Calculated properties

| crystal | space group | functional | remark | ratio of electrical conductivity to relaxation time at 900 K without doping [×10¹⁸ per Ω m s] |
|---|---|---|---|---|
| yttrium bismuth oxide (YBiO$_{4}$) | I4$_{1}$/a | r²SCAN + SOC | The undoped crystal's own electrons and holes change the coefficient by 10 μV/K or more up to 10¹⁸ per cm³ at 900 K, and the second set's often at heavier doping and lower temperature too. Those values hang on the gap, and on giving electrons and holes the same relaxation time. r2SCAN usually makes a gap too narrow. HSE06 gives these bands a gap of 2.52 eV | 0.0022 |
| Ga7Te10 | R32 | DFT-HSE06 | - | 0.00065 |